DFT results

Zn4SbPN6 (Cm) by hybrid DFT (HSE06) → volume 12 Å³/atom